We ran DFT-r2SCAN on V$_3$SiC (001) (Pnma, #62) (V termination above C, V and V and, on the other side, Si termination above V) and found that its mean surface energy is 2.76 J/m² and its mean tensile surface stress averaged over directions is 2.0 N/m. We ran DFT-r2SCAN on LiAlSi (100) (F$\bar{4}$3m, #216) (half a layer of LiAl termination above Si) and found that its mean surface energy is 1.43 J/m² and its mean tensile surface stress averaged over directions is 0.8 N/m. When Ag$_2$NiCr$_3$Se$_8$ (0001) (R$\bar{3}$m, #166) (Ni termination above Ag and, on the other side, Ag termination above 3 Se) is calculated with DFT-r2SCAN, the mean surface energy is 0.58 J/m² and the mean tensile surface stress averaged over directions is 0.1 N/m. When the (110) surface of LaCr4Al8 (I4/mmm) (ending in 2 Al over 2 Al and 2 Cr and, on the other side, ending in LaCr2 over 2 Al) is calculated with DFT-r2SCAN, the mean surface energy is 1.62 J/m² and the mean tensile surface stress averaged over directions is 0.9 N/m. We ran DFT-r2SCAN on the (10-10) surface of Ba3CaIr2O9 (P-3m1) (ending in half a plane of O over BaIr and, on the other side, ending in half a plane of O over BaCaO) and found that its mean surface energy is 1.37 J/m² and its mean tensile surface stress averaged over directions is -0.5 N/m. When ordered ZnSe$_{0.875}$S$_{0.125}$ (100) (F$\bar{4}$3m, #216) (half a layer of Zn termination above Se$_3$S and, on the other side, half a layer of Zn termination above 4 Se) is calculated with DFT-r2SCAN, the mean surface energy is 0.61 J/m² and the mean tensile surface stress averaged over directions is -0.2 N/m. We ran DFT-r2SCAN on CrRhAs (0001) (P$\bar{6}$2m, #189) (Cr$_3$As termination above Rh$_3$As$_2$ and, on the other side, Rh$_3$As$_2$ termination above Cr$_3$As) and found that its mean surface energy is 1.51 J/m² and its mean tensile surface stress averaged over directions is 1.3 N/m. We ran DFT-r2SCAN on YPd$_2$O$_4$ (211) (I4$_1$/a, #88) (Pd termination above 2 O and, on the other side, 2 O termination above YO) and found that its mean surface energy is 1.49 J/m² and its mean tensile surface stress averaged over directions is 1.5 N/m. We ran DFT-r2SCAN on the (001) surface of Lu2Cu2O5 (Pna21) (ending in half a plane of O over Cu) and found that its mean surface energy is 1.17 J/m², its empty surface states below conduction bottom is 0.78 eV and its mean tensile surface stress averaged over directions is -0.5 N/m. We ran DFT-r2SCAN on Zr$_5$FeSb$_3$ (0001) (P6$_3$/mcm, #193) (ZrFe (out of Zr$_2$Fe) termination above Zr$_3$Sb$_3$ and, on the other side, Zr (out of Zr$_2$Fe) termination above Zr$_3$Sb$_3$, Zr$_2$Fe and Zr$_3$Sb$_3$) and found that its mean surface energy is 1.43 J/m² and its mean tensile surface stress averaged over directions is 2.0 N/m. When a (001)-oriented surface of magnesium tetraphosphide (MgP$_4$) (P2$_1$/c, #14) (Mg termination above P and, on the other side, P termination above 2 P) is calculated with DFT-r2SCAN, the mean surface energy is 0.94 J/m² and the mean tensile surface stress averaged over directions is -0.7 N/m. We ran DFT-r2SCAN on Ni$_5$Ge$_3$ (001) (C2/c, #15) (Ni termination above Ni and Ge and, on the other side, Ge termination above Ni) and found that its mean surface energy is 1.58 J/m² and its mean tensile surface stress averaged over directions is 1.8 N/m. We ran DFT-r2SCAN on the (10-11) surface of ZnGeAs2 (R3m) (ending in half a plane of Zn over As) and found that its mean surface energy is 0.78 J/m² and its mean tensile surface stress averaged over directions is 1.1 N/m. When ScPtIn (11$\bar{2}$1) (P$\bar{6}$2m, #189) (2 Pt termination above 2 Sc and, on the other side, Pt termination above In) is calculated with DFT-r2SCAN, the mean surface energy is 1.24 J/m² and the mean tensile surface stress averaged over directions is 1.5 N/m. We ran DFT-r2SCAN on SrAu$_2$ZnSn (001) (I$\bar{4}$m2, #119) (half a layer of Au termination above Sr and, on the other side, half a layer of Au termination above ZnSn) and found that its mean surface energy is 0.86 J/m² and its mean tensile surface stress averaged over directions is 0.3 N/m. We ran r2SCAN+rVV10 on Mg$_3$In$_2$Se$_6$ (10$\bar{1}$1) (R3, #146) (half a layer of Se termination above Mg and Se and, on the other side, half a layer of Se termination above Se and Mg) and found that its mean surface energy is 0.72 J/m² and its mean tensile surface stress averaged over directions is 0.3 N/m. When MgZrZnIn (010) (Pmmm, #47) (MgIn termination above ZrZn and, on the other side, ZrZn termination above MgIn) is calculated with DFT-r2SCAN, the mean surface energy is 1.48 J/m² and the mean tensile surface stress averaged over directions is 1.6 N/m. We ran r2SCAN+U on Sr$_2$MnMoO$_6$ (001) (I4/m, #87) (O termination above 2 Sr and, on the other side, MnMoO$_4$ termination above O) and found that its mean surface energy is 1.08 J/m² and its mean tensile surface stress averaged over directions is 1.6 N/m. We ran DFT-r2SCAN on a (10$\bar{1}$)-oriented surface of beta-tungsten oxide (W$_{10}$O$_{29}$) (O termination above O, O, O, WO$_2$, O, W, O, WO, O, WO, O, W, O, WO$_2$, O, O, O, O, O, O, WO$_2$, O, O and W and, on the other side, O termination above O, WO$_2$, O, O and WO$_2$) and found that its mean surface energy is 0.89 J/m² and its mean tensile surface stress averaged over directions is 2.2 N/m. When the (100) surface of Mn2FeAl (Pmmm) (ending in MnAl over MnFe and, on the other side, ending in MnFe over MnAl) is calculated with DFT-r2SCAN, the mean surface energy is 1.99 J/m² and the mean tensile surface stress averaged over directions is 0.6 N/m. We ran DFT-r2SCAN on the (100) surface of HfMo2 (Fd-3m) (ending in Hf over 2 Mo and, on the other side, ending in 2 Mo over Hf) and found that its mean surface energy is 3.05 J/m² and its mean tensile surface stress averaged over directions is 2.6 N/m. When the (101) surface of stannite Cu2ZnSiTe4 (I-42m) (ending in half a plane of Zn over Te) is calculated with r2SCAN+rVV10, the mean surface energy is 0.55 J/m² and the mean tensile surface stress averaged over directions is 0.0 N/m. When spinel magnesium thiochromite (100) (half a layer of Mg termination above 2 S) is calculated with DFT-r2SCAN, the mean surface energy is 0.78 J/m², the filled surface states above valence top is 0.51 eV, the empty surface states below conduction bottom is 0.18 eV and the mean tensile surface stress averaged over directions is 0.9 N/m. When the (110) surface of LaRu4P12 (Im-3) (ending in half a plane of P over 2 P) is calculated with DFT-r2SCAN, the mean surface energy is 1.65 J/m² and the mean tensile surface stress averaged over directions is 0.4 N/m.